First-principles data

1. gaseous HfF4(py)⁺, doublet, in loosely held pieces, cation of: tetrafluoro(pyridine)hafnium: ωB97X-D3(BJ) charge on the Hf atom from Hirshfeld population analysis (HPA) 1.09 e, least positive Hirshfeld partial charge among the fluorine atoms -0.26 e, maximum Hirshfeld atomic charge q_max(F) -0.25 e, Hirshfeld ρs(Hf) 0.01, Hirshfeld spin population per F atom 0.00
2. gaseous HfF3(OH)⁺, doublet, cation of: trifluoro(hydroxo)hafnium: ωB97X-D3(BJ) charge on the Hf atom from Hirshfeld population analysis (HPA) 1.25 e, Hirshfeld (stockholder) charge of each F atom -0.20 e, Hirshfeld charge of the hydroxo ligand 0.36 e, Hirshfeld ρs(Hf) 0.03, Hirshfeld spin population per F atom 0.00, OH ligand Hirshfeld spin population 0.96
3. gaseous HfCl2(NH3), name: amminedichlorohafnium: ωB97X-D3(BJ) charge on the Hf atom from Hirshfeld population analysis (HPA) 0.28 e, least positive Hirshfeld partial charge among the chlorine atoms -0.27 e, maximum Hirshfeld atomic charge q_max(Cl) -0.24 e, net Hirshfeld charge on coordinated NH₃ 0.23 e
4. gaseous Hf(OMe)4(AsH3)⁻, doublet, rearranged, anion of: (arsine)tetramethoxohafnium: ωB97X-D3(BJ) charge on the Hf atom from Hirshfeld population analysis (HPA) 0.64 e, Hirshfeld ρs(Hf) 0.15
5. gaseous HfCl3(NC4H8)⁺, doublet, cation of: trichloro(pyrrolidino)hafnium: ωB97X-D3(BJ) charge on the Hf atom from Hirshfeld population analysis (HPA) 0.77 e, Hirshfeld (stockholder) charge of each Cl atom -0.10 e, Hirshfeld charge on the pyrrolidino ligand 0.53 e, Hirshfeld ρs(Hf) 0.04, Hirshfeld spin population per Cl atom 0.01, Hirshfeld spin population on the pyrrolidino ligand 0.94
6. gaseous HfHCl⁻, doublet, anion of: chlorohydridohafnium: ωB97X-D3(BJ) charge on the Hf atom from Hirshfeld population analysis (HPA) -0.31 e, charge on the H atom from Hirshfeld population analysis (HPA) -0.29 e, charge on the Cl atom from Hirshfeld population analysis (HPA) -0.40 e, Hirshfeld ρs(Hf) 0.99, Hirshfeld ρs(H) 0.00, Hirshfeld ρs(Cl) 0.01
7. gaseous HfI⁻, triplet, anion of: hafnium monoiodide: ωB97X-D3(BJ) charge on the Hf atom from Hirshfeld population analysis (HPA) -0.56 e, charge on the I atom from Hirshfeld population analysis (HPA) -0.44 e, Hirshfeld ρs(Hf) 1.94, Hirshfeld ρs(I) 0.06
8. gaseous HfCl4(NMe3)⁺, doublet, in loosely held pieces, cation of: tetrachloro(trimethylamine)hafnium: ωB97X-D3(BJ) charge on the Hf atom from Hirshfeld population analysis (HPA) 0.67 e, least positive Hirshfeld partial charge among the chlorine atoms -0.15 e, maximum Hirshfeld atomic charge q_max(Cl) -0.11 e, Hirshfeld ρs(Hf) 0.00, Hirshfeld spin population per Cl atom 0.00
9. gaseous HfCp2H2⁻, doublet, anion of: bis(cyclopentadienyl)dihydridohafnium: ωB97X-D3(BJ) charge on the Hf atom from Hirshfeld population analysis (HPA) 0.25 e, Hirshfeld group charge q(Cp) per ligand -0.40 e, Hirshfeld charge on each terminal H atom bonded to the central Hf -0.23 e, Hirshfeld ρs(Hf) 0.53, Hirshfeld spin population on each cyclopentadienyl ligand 0.21, Hirshfeld spin population per terminal H on the central Hf 0.02
10. gaseous HfF4(NH3)⁻, doublet, in loosely held pieces, anion of: amminetetrafluorohafnium: ωB97X-D3(BJ) (remark: the ion is at best metastable) charge on the Hf atom from Hirshfeld population analysis (HPA) 0.48 e, least positive Hirshfeld partial charge among the fluorine atoms -0.36 e, maximum Hirshfeld atomic charge q_max(F) -0.34 e, Hirshfeld ρs(Hf) 0.91, Hirshfeld spin population per F atom 0.02
11. gaseous Hf(OMe)3(SMe)⁺, doublet, cation of: (methanethiolato)trimethoxohafnium: ωB97X-D3(BJ) charge on the Hf atom from Hirshfeld population analysis (HPA) 0.89 e, net Hirshfeld charge per methoxo group -0.12 e, Hirshfeld charge on the methanethiolato ligand 0.46 e, Hirshfeld ρs(Hf) 0.03, Hirshfeld spin on each OCH3 ligand 0.01, Hirshfeld spin population on the methanethiolato ligand 0.95
12. gaseous HfF4(NCMe)⁺, doublet, rearranged, cation of: (acetonitrile)tetrafluorohafnium: ωB97X-D3(BJ) charge on the Hf atom from Hirshfeld population analysis (HPA) 1.19 e, least positive Hirshfeld partial charge among the fluorine atoms -0.22 e, maximum Hirshfeld atomic charge q_max(F) 0.04 e, Hirshfeld ρs(Hf) 0.05, lowest Hirshfeld spin population on a single F atom 0.00, maximum Hirshfeld Nα − Nβ on one F atom 0.04
13. gaseous HfCl(OEt)⁻, doublet, anion of: chloro(ethoxo)hafnium: ωB97X-D3(BJ) charge on the Hf atom from Hirshfeld population analysis (HPA) -0.21 e, charge on the Cl atom from Hirshfeld population analysis (HPA) -0.41 e, partial charge of the coordinated ethoxy group in the Hirshfeld scheme -0.38 e, Hirshfeld ρs(Hf) 0.99, Hirshfeld ρs(Cl) 0.01, Hirshfeld spin population of the ethoxide ligand 0.01
14. gaseous HfCl(NH2)3⁻, doublet, anion of: triamidochlorohafnium: ωB97X-D3(BJ) (remark: the ion is at best metastable) charge on the Hf atom from Hirshfeld population analysis (HPA) 0.31 e, charge on the Cl atom from Hirshfeld population analysis (HPA) -0.41 e, Hirshfeld charge per amido ligand -0.30 e, Hirshfeld ρs(Hf) 0.87, Hirshfeld ρs(Cl) 0.04, Hirshfeld spin population per amido ligand 0.04
15. gaseous HfMeF2⁻, singlet, anion of: difluoro(methyl)hafnium: ωB97X-D3(BJ) charge on the Hf atom from Hirshfeld population analysis (HPA) 0.08 e, methyl ligand charge (Hirshfeld) -0.39 e, Hirshfeld (stockholder) charge of each F atom -0.35 e
16. gaseous Hf(OMe)4(OH2)⁺, doublet, cation of: aquatetramethoxohafnium: ωB97X-D3(BJ) charge on the Hf atom from Hirshfeld population analysis (HPA) 0.85 e, least positive Hirshfeld partial charge on a methoxide ligand -0.15 e, most positive Hirshfeld fragment charge of a methoxo (OCH₃) ligand 0.30 e, Hirshfeld charge on the aqua ligand 0.32 e, Hirshfeld ρs(Hf) 0.00, minimum Hirshfeld spin population on a single methoxide ligand 0.00